MnCrHf4Nb2N6 (P4mm) by r2SCAN (remark: the magnetic order is undecided) => largest atomic moment 2.70 μB, magnetisation 0.00 T, size of the spin polarisation at Fermi level 0.00 %
Mn2VO4 (Cm) by r²SCAN+U => largest atomic moment 4.13 μB, magnetisation 0.00 T, lead of parallel spins over the best other order -21.2 meV per magnetic atom
Fe2NbSb (P3m1) by r²SCAN+rVV10 (remark: the magnetic order is undecided) => largest atomic moment 2.90 μB, magnetisation 0.48 T, size of the spin polarisation at Fermi level 14 %, lead of parallel spins over the best other order 0.0 meV per magnetic atom
BaMnRuH6 (P63mc) by r2SCAN => largest atomic moment 3.75 μB, magnetisation 0.00 T, lead of parallel spins over the best other order -8 meV per magnetic atom